K2Zn(NH2)4 (P-1): theory against experiment

Density. Calculations give 2.14 g/cm³ with r²SCAN+rVV10 and 2.05 g/cm³ with r2SCAN. In the lab it is 1.98 g/cm³ (single crystal, measured density).